Relaxed structures from a DFT study of these cases:
- an Al dangling bond (backed by three N) with added O near the interface of Si3N4 on the polar faces of Al0.25Ga0.75N
- an Al dangling bond (backed by three N) near the interface of Si3N4 on the polar faces of Al0.25Ga0.75N

They can include metastable forms and reference structures, such as a clean host or a free molecule. Learned potentials proposed many of the starting structures, and made any amorphous part.

A periodic cell (Al20Ga55H20N146OSi50, net moment 1 μB), relaxed in r2SCAN:
292
Lattice="11.4786 0 0 -0.4415 11.4701 0 -0.3003 -0.2072 23.7841" pbc="T T T"
H 7.262 10.314 0.011
N 10.184 1.221 0.494
N 0.035 6.643 0.531
N 9.164 4.432 0.673
N 6.985 1.989 0.778
N 3.833 2.725 0.832
N 0.744 3.532 0.841
N 6.077 5.034 0.76
N 2.116 8.902 0.83
N 10.552 9.69 0.811
N 4.296 11.089 0.764
N 1.626 0.424 0.941
N 3.092 5.808 0.939
N 8.293 7.378 0.903
N 5.232 8.045 0.901
N 7.458 10.427 0.996
Ga 8.733 2.513 1.241
Ga 10.13 7.863 1.317
Al 9.238 10.973 1.308
Ga 6.53 0.283 1.413
Ga 3.352 0.9 1.427
Al 0.398 1.688 1.356
Ga 5.684 3.194 1.394
Ga 10.942 4.883 1.394
Ga 7.823 5.583 1.44
Al 4.752 6.272 1.445
Ga 1.781 7.051 1.367
Al 0.829 10.192 1.401
Ga 2.572 4.1 1.454
Ga 6.977 8.636 1.53
Ga 3.892 9.336 1.481
N 8.778 2.511 3.248
N 9.215 10.928 3.225
N 0.347 1.747 3.269
N 10.952 4.838 3.307
N 10.09 7.832 3.28
N 0.849 10.066 3.313
N 6.516 0.198 3.361
N 3.48 0.946 3.376
N 5.651 3.313 3.352
N 2.566 4.047 3.401
N 7.811 5.54 3.362
N 4.812 6.318 3.366
N 1.724 7.101 3.365
N 6.936 8.602 3.439
N 3.885 9.31 3.409
Ga 1.673 0.434 3.909
Ga 10.084 1.232 3.933
Ga 6.986 2.003 3.924
Ga 9.19 4.279 3.946
Al 3.03 5.817 3.92
Ga 10.534 9.637 3.919
Ga 3.892 2.743 3.981
Ga 0.792 3.51 3.959
Al 6.075 5.047 3.969
Ga -0.046 6.6 3.986
Ga 8.321 7.334 3.97
Al 5.205 8.066 4.005
Al 2.125 8.843 3.986
Ga 7.443 10.422 3.958
Ga 4.333 11.132 4.022
N 2.986 5.817 5.848
N 1.679 0.433 5.884
N 10.079 1.202 5.884
N 6.971 1.933 5.894
N 3.881 2.727 5.925
N 0.76 3.52 5.914
N 9.238 4.278 5.896
N 6.093 5.02 5.855
N -0.045 6.533 5.939
N 8.323 7.336 5.907
N 5.179 8.102 5.886
N 2.15 8.823 5.89
N 10.52 9.623 5.87
N 7.407 10.429 5.909
N 4.356 11.102 5.974
Al 6.535 0.185 6.521
Ga 3.441 0.936 6.549
Ga 0.366 1.712 6.545
Ga 8.745 2.474 6.505
Ga 5.657 3.235 6.527
Ga 2.552 4.024 6.518
Al 10.968 4.774 6.519
Ga 7.86 5.533 6.494
Ga 4.761 6.292 6.515
Al 1.707 7.065 6.489
Ga 10.1 7.847 6.532
Ga 6.964 8.618 6.501
Al 3.88 9.336 6.512
Ga 0.814 10.114 6.536
Ga 9.194 10.888 6.532
N 6.524 0.175 8.422
N 8.735 2.467 8.443
N 10.979 4.746 8.417
N 7.811 5.515 8.43
N 1.712 7.045 8.383
N 6.931 8.585 8.445
N 3.908 9.283 8.402
N 3.41 0.96 8.514
N 0.394 1.658 8.513
N 5.615 3.248 8.488
N 2.589 3.962 8.484
N 4.811 6.271 8.479
N 10.093 7.867 8.475
N 0.825 10.141 8.506
N 9.191 10.871 8.477
Ga 9.184 4.271 9.027
Ga -0.057 6.554 9.031
Ga 8.3 7.318 9.017
Al 5.209 8.047 9.024
Ga 4.304 11.087 9.046
Al 1.696 0.406 9.13
Ga 10.057 1.189 9.101
Ga 6.962 1.953 9.084
Al 3.884 2.717 9.084
Ga 0.819 3.464 9.132
Al 6.097 4.992 9.053
Ga 3.006 5.763 9.091
Ga 2.138 8.811 9.095
Ga 7.414 10.369 9.094
Ga 10.531 9.657 9.192
N 9.181 4.267 10.947
N 8.33 7.328 10.927
N 5.193 8.028 10.913
N 1.661 0.39 11.04
N 10.029 1.249 11.024
N 3.889 2.717 10.991
N 6.121 4.953 10.956
N -0.031 6.57 10.959
N 7.407 10.361 11.044
N 4.252 10.987 10.985
N 7.008 1.929 11.053
N 2.953 5.762 11.056
N 2.162 8.737 11.063
N 0.799 3.412 11.155
N 10.523 9.707 11.202
Ga 10.947 4.794 11.547
Ga 6.45 0.116 11.61
Ga 3.451 0.897 11.617
Al 0.304 1.608 11.617
Al 8.757 2.529 11.573
Ga 5.658 3.177 11.618
Ga 7.862 5.57 11.602
Ga 4.775 6.22 11.555
Ga 10.088 7.852 11.594
Ga 6.972 8.552 11.557
Al 3.909 9.21 11.591
Al 1.657 7.002 11.667
Ga 2.584 3.973 11.772
Ga 0.901 10.053 11.809
Ga 9.092 11.005 11.863
H 3.624 1.08 13.182
O 0.115 1.155 13.277
N 6.018 -0.023 13.439
N 8.85 2.917 13.367
N 6.971 8.216 13.443
N 10.812 5.082 13.501
N 8.086 5.726 13.524
N 4.965 6.058 13.466
N 10.016 7.733 13.487
N 4.051 8.627 13.549
N 1.423 7.025 13.55
N 8.933 -0.016 13.698
N 2.946 4.145 13.728
N 5.564 3.101 13.764
N 1.549 9.696 13.753
H 6.55 3.355 13.926
H -0.03 4.37 13.877
H 4.249 9.567 13.935
Si 9.126 4.488 13.976
Si 8.406 7.376 14.014
H 2.405 1.009 14.097
Si -0.201 6.751 14.121
Si 5.484 7.573 14.05
Si 4.57 4.608 14.245
Si 2.381 8.256 14.296
Si 6.973 11.133 14.427
Si 5.696 1.318 14.488
Si 8.831 1.611 14.482
Si 0.167 1.4 14.861
H 10 10.726 14.921
N 1.956 0.753 14.989
Si 1.03 10.553 15.047
N 7.277 1.337 15.168
N 0.586 3.097 15.177
Si 2.1 3.836 15.21
N -0.614 10.954 15.423
N 10.101 1.76 15.625
N 9.206 4.283 15.65
N 8.485 7.893 15.699
N 4.731 0.488 15.825
N 3.37 2.76 15.8
N 5.669 7.647 15.764
N 6.588 10.159 15.77
N -0.379 6.791 15.862
N 4.708 4.855 15.96
N 2.76 8.095 16.015
Si 10.563 3.336 16.105
Si 3.157 1.13 16.215
H 9.118 5.125 16.206
N 1.908 5.239 16.241
Si 7.037 8.587 16.289
Si 9.86 7.694 16.731
N 1.351 10.264 16.716
Si 4.344 7.961 16.751
Si 5.331 10.862 16.794
H 6.468 2.11 16.936
Si 4.592 3.409 16.904
Si 3.404 5.423 17.048
Si 0.446 5.735 17.016
Si -0.333 10.581 17.16
Si 2.487 9.261 17.436
N 4.241 9.604 17.373
N 11.038 4.196 17.5
N 5.732 2.4 17.591
N 2.447 1.41 17.73
H 6.839 6.087 17.676
N 10.374 9.125 17.653
N 9.428 6.531 17.92
N 4.024 6.725 17.94
N 6.864 0.134 18.039
H 1.506 0.921 17.966
N 7.088 8.79 18.002
N 3.482 4.038 18.059
N 0.069 0.348 18.248
N 0.61 6.781 18.413
Si 7.965 6.054 18.625
Si 7.393 10.382 18.743
Si 2.646 2.747 18.79
Si 10.056 3.905 18.938
Si 5.93 1.3 19.019
N 9.639 2.236 19.072
H 8.636 2.208 19.22
N 8.367 4.492 19.2
Si 10.581 6.565 19.219
N 2.075 8.906 19.157
Si 10.381 0.713 19.387
Si 10.19 9.396 19.42
N 8.973 10.707 19.383
Si 6.507 8.15 19.566
Si 4.264 6.309 19.666
N 4.994 -0.043 19.808
Si 1.602 7.305 19.77
N 3.861 2.301 19.9
N 1.313 3.052 19.854
N 10.94 5.03 19.931
N 5.418 4.931 19.998
N 2.562 5.894 20.116
N 7.517 6.898 20.091
N 4.894 7.944 20.108
N 9.911 7.861 20.101
N 6.434 2.524 20.221
N 6.64 9.774 20.172
Si 7.103 4.128 20.286
N 2.157 0.358 20.382
Si 1.713 10.107 20.437
Si 1.125 4.688 20.476
N -0.005 9.876 20.55
Si 3.785 0.763 20.642
Si 4.905 3.386 20.591
Si 4.793 9.759 20.655
Si 1.125 1.603 20.94
N 10.995 0.932 21.11
H -0.375 10.677 21.073
Si 8.729 7.445 21.287
N 0.702 7.386 21.39
H 0.183 8.273 21.355
N 3.149 9.901 21.515
Si 7.274 10.129 21.766
N 8.361 0.324 22.024
N 7.34 4.377 22.029
N 4.501 3.665 22.244
N 0.779 4.854 22.188
N 9.555 6.079 22.191
N 8.225 8.788 22.173
N 4.092 0.972 22.32
N 5.539 10.17 22.259
H 7.553 0.859 22.363
Si 9.807 1.284 22.417
N 1.679 2.325 22.41
N 10.103 3.074 22.39
H 5.439 6.16 22.392
Si -0.159 6.27 22.486
Si 8.956 4.451 22.68
Si 5.752 4.773 22.791
Si 4.054 10.849 22.799
Si 3.424 2.432 22.897
Si 0.37 3.376 22.901
H 1.889 8.673 23.592
H 10.194 9.458 23.57
H 7.939 7.323 23.674
H 4.961 7.891 23.664

A periodic cell (Al20Ga55H20N146OSi50, charge -1), relaxed in r2SCAN:
292
Lattice="11.4786 0 0 -0.4415 11.4701 0 -0.3003 -0.2072 23.7841" pbc="T T T"
H 7.258 10.322 0.011
N 10.196 1.205 0.473
N 0.04 6.639 0.547
N 9.175 4.419 0.672
N 6.992 1.985 0.779
N 3.837 2.722 0.838
N 0.748 3.528 0.847
N 6.098 5.033 0.767
N 2.125 8.898 0.834
N 10.561 9.683 0.814
N 4.309 11.079 0.778
N 1.636 0.418 0.942
N 3.102 5.806 0.94
N 8.304 7.375 0.912
N 5.242 8.041 0.903
N 7.466 10.424 0.995
Ga 8.741 2.506 1.239
Ga 10.138 7.86 1.331
Al 9.246 10.97 1.306
Ga 6.539 0.282 1.421
Ga 3.362 0.897 1.43
Al 0.405 1.681 1.352
Ga 5.692 3.194 1.396
Ga 10.948 4.878 1.401
Ga 7.838 5.577 1.448
Al 4.764 6.268 1.447
Ga 1.791 7.048 1.375
Al 0.838 10.188 1.406
Ga 2.579 4.099 1.457
Ga 6.986 8.634 1.534
Ga 3.902 9.33 1.489
N 8.786 2.515 3.247
N 9.222 10.933 3.222
N 0.353 1.751 3.266
N 10.958 4.842 3.311
N 10.097 7.836 3.289
N 0.857 10.069 3.315
N 6.526 0.204 3.364
N 3.489 0.951 3.377
N 5.66 3.319 3.354
N 2.572 4.053 3.401
N 7.822 5.544 3.369
N 4.821 6.322 3.368
N 1.732 7.104 3.369
N 6.944 8.608 3.442
N 3.894 9.313 3.413
Ga 1.68 0.44 3.913
Ga 10.09 1.237 3.936
Ga 6.994 2.01 3.933
Al 3.039 5.822 3.93
Ga 10.54 9.644 3.925
Ga 3.9 2.752 3.986
Ga 0.8 3.515 3.965
Ga 9.198 4.282 3.959
Al 6.084 5.052 3.977
Ga -0.038 6.602 3.995
Ga 8.326 7.339 3.981
Al 5.213 8.071 4.012
Al 2.133 8.847 3.991
Ga 7.45 10.428 3.967
Ga 4.343 11.137 4.026
N 1.685 0.449 5.88
N 10.083 1.216 5.883
N 6.98 1.948 5.899
N 3.889 2.747 5.923
N 0.767 3.535 5.915
N 9.246 4.29 5.907
N 6.1 5.033 5.86
N 2.993 5.828 5.851
N -0.039 6.543 5.942
N 8.326 7.349 5.913
N 5.187 8.115 5.889
N 2.159 8.835 5.888
N 10.522 9.637 5.871
N 7.413 10.443 5.913
N 4.368 11.115 5.971
Al 6.543 0.201 6.535
Ga 3.454 0.954 6.544
Ga 0.369 1.728 6.548
Ga 8.752 2.487 6.524
Ga 5.663 3.249 6.542
Ga 2.557 4.036 6.537
Al 10.977 4.786 6.539
Ga 7.865 5.546 6.51
Ga 4.766 6.307 6.529
Al 1.714 7.077 6.494
Ga 10.105 7.858 6.538
Ga 6.969 8.634 6.517
Al 3.889 9.352 6.518
Ga 0.82 10.127 6.533
Ga 9.199 10.906 6.544
N 6.532 0.201 8.432
N 10.989 4.761 8.436
N 7.815 5.536 8.441
N 1.716 7.067 8.377
N 3.918 9.312 8.401
N 3.427 0.988 8.49
N 0.395 1.68 8.503
N 8.744 2.486 8.459
N 5.622 3.271 8.494
N 2.589 3.982 8.498
N 4.812 6.297 8.486
N 10.096 7.883 8.472
N 6.934 8.613 8.457
N 0.83 10.161 8.49
N 9.193 10.9 8.484
Ga 9.19 4.293 9.049
Ga -0.046 6.578 9.047
Ga 8.303 7.344 9.028
Al 5.21 8.075 9.043
Al 1.715 0.435 9.095
Ga 10.07 1.213 9.13
Ga 6.97 1.98 9.112
Al 3.89 2.737 9.106
Al 6.095 5.016 9.069
Ga 3.003 5.79 9.114
Ga 2.148 8.833 9.089
Ga 7.419 10.399 9.121
Ga 4.306 11.12 9.063
Ga 0.825 3.467 9.175
Ga 10.532 9.677 9.187
N 8.326 7.366 10.933
N 5.189 8.068 10.928
N 1.702 0.42 10.962
N 3.892 2.742 10.997
N 9.182 4.298 10.965
N 6.111 4.985 10.961
N -0.02 6.604 10.967
N 2.178 8.774 11.042
N 4.255 11.034 10.993
N 10.046 1.281 11.059
N 7.023 1.966 11.077
N 2.937 5.804 11.061
N 7.415 10.403 11.071
N 0.792 3.389 11.204
N 10.523 9.728 11.17
Ga 6.448 0.157 11.638
Al 8.774 2.56 11.606
Ga 10.965 4.818 11.564
Ga 7.848 5.606 11.599
Ga 4.759 6.252 11.577
Ga 10.09 7.885 11.6
Ga 6.968 8.592 11.572
Al 3.907 9.263 11.607
Ga 3.444 0.937 11.672
Al 0.337 1.536 11.659
Ga 5.65 3.205 11.65
Al 1.663 7.065 11.702
Ga 0.915 10.1 11.731
Ga 2.581 4.005 11.819
Ga 9.113 11.04 11.91
O 0.175 0.524 13.143
H 3.464 1.079 13.248
N 8.921 2.96 13.403
N 5.955 -0.003 13.456
N 10.802 5.206 13.465
N 8.067 5.784 13.508
N 4.966 6.113 13.477
N 9.982 7.837 13.502
N 6.945 8.278 13.461
N 1.378 7.257 13.568
N 4.007 8.749 13.571
N 8.877 0.061 13.728
N 5.525 3.123 13.725
N 2.933 4.245 13.681
N 1.483 9.964 13.734
H -0.038 4.486 13.912
Si 9.144 4.578 13.95
H 4.278 9.69 13.916
H 6.499 3.348 13.961
Si 8.38 7.428 14.007
Si 5.441 7.631 14.05
Si -0.213 6.847 14.114
Si 4.524 4.636 14.214
Si 2.304 8.512 14.344
Si 0.443 11.122 14.294
Si 6.913 11.193 14.443
Si 5.546 1.322 14.518
Si 8.775 1.668 14.516
H 1.127 1.864 14.934
N 0.514 3.39 14.965
Si 2.105 3.857 15.128
N 7.186 1.387 15.169
H 9.845 10.169 15.283
N 1.309 0.933 15.414
N 10.711 10.636 15.542
N 9.215 4.36 15.612
N 3.259 2.582 15.739
N 8.489 7.918 15.714
N 4.607 0.399 15.841
N 9.96 1.851 15.818
N 5.658 7.657 15.762
N 6.582 10.181 15.779
N 4.677 4.734 15.94
N -0.365 6.801 15.865
Si 10.639 3.466 15.973
N 2.747 8.216 16.047
H 9.115 5.169 16.206
N 1.977 5.276 16.236
Si 11.154 0.82 16.273
Si 2.906 0.97 16.295
Si 7.022 8.6 16.288
Si 9.86 7.63 16.736
Si 4.44 3.24 16.82
Si 4.333 7.945 16.754
Si 5.292 10.852 16.793
H 6.381 2.057 16.921
Si 3.462 5.365 17.045
Si 0.517 5.735 16.993
N 1.61 10.516 16.986
Si -0.025 10.26 17.191
N 11.059 4.205 17.465
Si 2.597 9.317 17.511
N 4.343 9.549 17.479
N 5.651 2.335 17.588
H 6.823 6.076 17.68
N 10.515 8.974 17.733
N -0.176 0.314 17.889
N 2.501 1.412 17.887
N 9.413 6.499 17.933
N 4.053 6.69 17.932
N 6.888 0.125 18.044
N 7.121 8.767 18.007
N 3.477 4.001 18.062
H 2.127 0.653 18.428
H 8.803 2.125 18.416
N 0.629 6.728 18.446
Si 7.947 6.02 18.627
Si 7.391 10.354 18.736
Si 2.634 2.79 18.842
Si 10.067 3.889 18.896
Si 5.941 1.278 18.999
N 9.632 2.201 19.005
N 8.357 4.448 19.168
Si 10.585 6.521 19.213
N 2.134 8.851 19.214
Si 10.344 0.682 19.318
Si 10.173 9.313 19.439
N 8.998 10.648 19.358
Si 6.508 8.13 19.562
Si 4.274 6.284 19.66
N 4.979 -0.035 19.815
Si 1.624 7.27 19.785
N 1.258 3.051 19.867
N 10.911 4.99 19.941
N 3.76 2.348 20.043
N 5.428 4.919 20.016
N 2.574 5.864 20.148
N 7.517 6.875 20.095
N 9.92 7.802 20.136
N 4.903 7.924 20.122
N 6.393 2.495 20.219
N 6.642 9.759 20.171
Si 7.111 4.067 20.269
N 2.151 0.326 20.417
N -0.002 9.904 20.439
Si 1.104 4.677 20.487
Si 1.74 10.067 20.452
Si 4.896 3.39 20.614
Si 3.783 0.775 20.667
Si 4.793 9.746 20.655
Si 1.128 1.608 20.936
N 10.987 0.936 21.019
H -0.379 10.69 20.979
Si 8.717 7.403 21.299
N 0.707 7.378 21.419
H 0.162 8.238 21.362
N 3.158 9.879 21.545
Si 7.274 10.104 21.765
N 8.37 0.3 22.001
N 7.359 4.334 22.019
N 0.769 4.847 22.201
N 9.553 6.057 22.212
N 8.23 8.766 22.171
H 7.557 0.848 22.304
N 4.091 0.954 22.347
N 4.527 3.662 22.28
N 5.548 10.159 22.262
Si 9.805 1.27 22.381
N 1.672 2.308 22.42
N 10.114 3.049 22.382
H 5.493 6.156 22.398
Si -0.162 6.262 22.507
Si 8.963 4.425 22.677
Si 5.781 4.763 22.795
Si 4.065 10.835 22.812
Si 3.436 2.428 22.9
Si 0.373 3.364 22.908
H 1.9 8.666 23.597
H 10.2 9.447 23.574
H 7.952 7.317 23.683
H 4.97 7.887 23.666

A periodic cell (Al20Ga55H20N146OSi50, charge -1), relaxed in r2SCAN:
292
Lattice="11.4786 0 0 -0.4415 11.4701 0 -0.3003 -0.2072 23.7841" pbc="T T T"
H 7.254 10.325 0.01
N 10.181 1.22 0.498
N 0.033 6.641 0.529
N 9.162 4.432 0.672
N 6.983 1.99 0.781
N 3.83 2.724 0.83
N 0.741 3.532 0.84
N 6.076 5.035 0.757
N 2.114 8.903 0.827
N 10.549 9.691 0.808
N 4.295 11.088 0.767
N 1.624 0.424 0.945
N 3.09 5.809 0.941
N 8.291 7.38 0.899
N 5.23 8.046 0.898
N 7.455 10.429 0.995
Ga 8.732 2.514 1.239
Ga 10.129 7.863 1.311
Al 9.235 10.975 1.305
Ga 6.526 0.284 1.412
Ga 3.351 0.9 1.423
Al 0.395 1.689 1.354
Ga 5.68 3.197 1.389
Ga 2.569 4.1 1.449
Ga 10.94 4.884 1.389
Ga 7.821 5.583 1.435
Al 4.751 6.273 1.44
Ga 1.778 7.052 1.362
Al 0.826 10.192 1.399
Ga 6.975 8.638 1.526
Ga 3.89 9.337 1.479
N 8.777 2.514 3.247
N 9.214 10.931 3.223
N 0.345 1.75 3.268
N 5.65 3.317 3.349
N 10.951 4.842 3.304
N 10.089 7.835 3.276
N 0.848 10.068 3.311
N 6.515 0.201 3.36
N 3.479 0.949 3.373
N 2.564 4.05 3.397
N 7.81 5.544 3.359
N 4.812 6.322 3.362
N 1.722 7.104 3.362
N 6.935 8.606 3.435
N 3.884 9.313 3.407
Ga 1.672 0.437 3.908
Ga 10.082 1.235 3.933
Ga 6.984 2.007 3.922
Ga 9.188 4.283 3.944
Al 3.029 5.821 3.916
Ga 10.532 9.64 3.918
Ga 3.89 2.747 3.979
Ga 0.791 3.514 3.957
Al 6.075 5.05 3.966
Ga -0.048 6.603 3.984
Ga 8.319 7.337 3.968
Al 5.204 8.07 4.003
Al 2.124 8.846 3.985
Ga 7.441 10.426 3.958
Ga 4.332 11.135 4.022
N 6.093 5.025 5.849
N 2.985 5.823 5.842
N 1.678 0.439 5.881
N 10.078 1.207 5.882
N 6.971 1.939 5.89
N 3.88 2.732 5.92
N 0.759 3.526 5.909
N 9.238 4.283 5.893
N -0.046 6.538 5.935
N 8.322 7.342 5.904
N 5.179 8.109 5.882
N 2.15 8.829 5.886
N 10.518 9.629 5.868
N 7.406 10.434 5.907
N 4.355 11.107 5.972
Al 6.535 0.191 6.522
Ga 0.366 1.718 6.546
Ga 8.744 2.48 6.507
Ga 5.656 3.24 6.527
Ga 2.552 4.03 6.518
Al 10.968 4.78 6.519
Ga 7.859 5.539 6.495
Ga 4.76 6.298 6.514
Al 1.706 7.071 6.487
Ga 10.099 7.853 6.534
Ga 6.964 8.624 6.504
Al 3.88 9.342 6.513
Ga 0.813 10.12 6.538
Ga 9.193 10.893 6.536
Ga 3.44 0.942 6.551
N 6.524 0.183 8.42
N 8.735 2.474 8.442
N 10.98 4.753 8.414
N 7.812 5.523 8.427
N 1.71 7.056 8.376
N 6.931 8.593 8.444
N 3.908 9.292 8.399
N 3.41 0.968 8.51
N 0.394 1.666 8.509
N 5.615 3.257 8.481
N 2.589 3.971 8.477
N 4.813 6.28 8.472
N 10.093 7.876 8.474
N 0.824 10.149 8.504
N 9.19 10.879 8.479
Ga 9.185 4.279 9.03
Ga -0.055 6.562 9.033
Ga 8.3 7.326 9.022
Al 5.209 8.055 9.027
Al 1.696 0.414 9.133
Ga 10.058 1.197 9.106
Ga 6.96 1.963 9.09
Al 3.884 2.727 9.09
Ga 0.822 3.471 9.14
Al 6.097 5 9.056
Ga 3.007 5.774 9.091
Ga 2.138 8.82 9.1
Ga 7.412 10.379 9.102
Ga 4.303 11.096 9.052
Ga 10.531 9.665 9.201
N 9.182 4.276 10.946
N 6.122 4.962 10.95
N 8.332 7.336 10.928
N 5.195 8.04 10.91
N 1.66 0.398 11.036
N 10.03 1.257 11.026
N 3.888 2.73 10.984
N 2.954 5.78 11.037
N -0.03 6.578 10.956
N 7.404 10.372 11.048
N 4.251 10.999 10.986
N 7.009 1.94 11.051
N 0.798 3.418 11.149
N 2.164 8.75 11.062
N 10.524 9.716 11.206
Ga 10.952 4.8 11.549
Ga 6.447 0.131 11.623
Ga 3.448 0.917 11.623
Al 0.307 1.615 11.625
Al 8.757 2.537 11.576
Ga 5.653 3.187 11.636
Ga 7.859 5.576 11.608
Ga 4.772 6.228 11.559
Ga 10.09 7.859 11.601
Ga 6.972 8.56 11.564
Al 3.911 9.221 11.598
Al 1.661 7.012 11.668
Ga 2.582 3.997 11.799
Ga 0.905 10.065 11.824
Ga 9.089 11.016 11.874
H 3.602 1.078 13.185
O 0.122 1.135 13.278
N 6.004 -0.002 13.448
N 8.863 2.923 13.365
N 6.978 8.218 13.445
N 10.828 5.087 13.499
N 8.102 5.728 13.523
N 4.979 6.065 13.458
N 1.418 7.051 13.542
N 10.02 7.739 13.49
N 4.058 8.637 13.548
N 8.919 -0.004 13.7
N 5.565 3.119 13.732
N 2.918 4.191 13.682
N 1.559 9.711 13.756
H 6.543 3.383 13.915
H -0.006 4.381 13.878
H 4.255 9.575 13.94
Si 9.142 4.492 13.976
Si 8.411 7.378 14.015
Si 5.488 7.57 14.049
H 2.413 0.998 14.124
Si -0.191 6.758 14.122
Si 4.526 4.613 14.222
Si 2.385 8.264 14.293
Si 6.958 11.155 14.437
Si 5.668 1.341 14.508
Si 8.829 1.622 14.488
Si 0.18 1.392 14.865
H 10.001 10.718 14.929
N 1.958 0.743 15.014
Si 1.034 10.55 15.062
N 7.269 1.357 15.17
N 0.613 3.079 15.175
Si 2.158 3.79 15.164
N -0.615 10.945 15.43
N 10.109 1.759 15.622
N 9.232 4.282 15.646
N 3.456 2.715 15.733
N 8.487 7.89 15.7
N 4.735 0.456 15.839
N 5.673 7.65 15.763
N 6.593 10.164 15.774
N 4.696 4.861 15.946
N -0.372 6.785 15.863
N 2.765 8.093 16.011
Si 10.592 3.33 16.096
Si 3.17 1.152 16.232
H 9.145 5.12 16.208
N 1.915 5.208 16.225
Si 7.039 8.589 16.286
Si 9.862 7.684 16.731
N 1.338 10.233 16.727
Si 4.344 7.945 16.751
Si 5.324 10.848 16.799
H 6.459 2.1 16.94
Si 4.572 3.387 16.868
Si 3.405 5.399 17.036
Si 0.468 5.716 17.003
Si -0.339 10.57 17.168
Si 2.49 9.249 17.44
N 4.245 9.583 17.391
N 11.046 4.186 17.5
N 5.728 2.401 17.596
H 6.834 6.079 17.678
N 10.363 9.113 17.657
N 2.474 1.378 17.758
N 9.425 6.518 17.916
N 4.014 6.71 17.937
N 6.862 0.124 18.048
H 1.63 0.827 18.044
N 7.086 8.782 18.003
N 3.486 4.026 18.061
N 0.053 0.308 18.276
N 0.614 6.767 18.409
Si 7.963 6.044 18.622
Si 7.386 10.371 18.749
Si 2.645 2.74 18.778
Si 10.059 3.894 18.932
Si 5.925 1.298 19.011
N 9.636 2.225 19.077
H 8.626 2.197 19.157
N 8.364 4.481 19.198
Si 10.582 6.554 19.209
N 2.071 8.896 19.166
Si 10.368 0.695 19.392
Si 10.188 9.393 19.421
N 8.955 10.689 19.411
Si 6.499 8.137 19.561
Si 4.257 6.294 19.655
N 4.987 -0.047 19.814
Si 1.601 7.293 19.768
N 3.839 2.303 19.923
N 1.305 3.041 19.852
N 10.935 5.022 19.931
N 5.42 4.927 20.008
N 2.559 5.883 20.124
N 7.516 6.891 20.089
N 9.915 7.85 20.097
N 4.888 7.929 20.109
N 6.424 2.515 20.227
N 6.626 9.76 20.176
Si 7.098 4.117 20.282
N 2.152 0.342 20.406
Si 1.708 10.094 20.449
Si 1.123 4.677 20.47
Si 3.779 0.762 20.643
Si 4.898 3.383 20.589
N -0.01 9.86 20.572
Si 4.788 9.749 20.655
Si 1.119 1.597 20.936
N 10.988 0.925 21.117
H -0.377 10.669 21.086
Si 8.73 7.438 21.278
N 0.7 7.378 21.394
H 0.181 8.266 21.356
N 3.148 9.884 21.527
Si 7.272 10.118 21.762
N 8.357 0.314 22.032
N 7.34 4.37 22.029
N 4.501 3.661 22.248
N 0.776 4.847 22.186
N 9.552 6.073 22.192
N 8.224 8.778 22.172
N 4.089 0.965 22.325
N 5.539 10.161 22.265
H 7.546 0.85 22.364
Si 9.803 1.279 22.413
N 1.674 2.318 22.412
N 10.099 3.069 22.393
H 5.439 6.161 22.393
Si -0.162 6.264 22.478
Si 8.953 4.447 22.676
Si 5.751 4.771 22.784
Si 4.053 10.842 22.797
Si 3.421 2.428 22.891
Si 0.367 3.37 22.897
H 1.887 8.675 23.589
H 10.193 9.46 23.567
H 7.938 7.328 23.67
H 4.959 7.896 23.661
